First-principles data

Formula  Symmetry  Method  States at the Fermi level per eV per atom of its element (Y 4d)  States at the Fermi level per eV per atom of its element (Zn 3d)  States at the Fermi level per eV per atom of its element (In 5s)  States at the Fermi level per eV per atom of its element (In 5p)
YZnIn6  P4/mmm, No. 123  r2SCAN meta-GGA  0.97  0.009  0.085  0.32